Calculated properties

- TlNbO(P2O7) (space group P21/c): r2SCAN shear modulus 24.8 GPa, Young's modulus 59.9 GPa, Poisson ratio 0.21, density 4.42 g/cm³, hydrostatic bulk modulus 31.6 GPa, universal anisotropy index 1.4